DFT results

r2SCAN gives Sr2Ge3 (Cmcm) a mean Bader charge (Sr) of 1.35 e and a mean Bader charge (Ge) of -0.90 e.
r2SCAN+rVV10 predicts that Fr2Hg3Po2 (C2/m) has a mean Bader charge (Fr) of 0.75 e, a mean Bader charge (Hg) of -0.09 e and a mean Bader charge (Po) of -0.61 e.
r2SCAN+rVV10 gives C10H16MgO14 (P2/m) a mean Bader charge (Mg) of 1.78 e, a mean Bader charge (H) of 0.58 e, a mean Bader charge (C) of 0.68 e and a mean Bader charge (O) of -1.27 e.
r2SCAN predicts that YbPdAl2 (Cmcm) has a mean Bader charge (Yb) of 1.35 e, a mean Bader charge (Pd) of -2.95 e and a mean Bader charge (Al) of 0.80 e.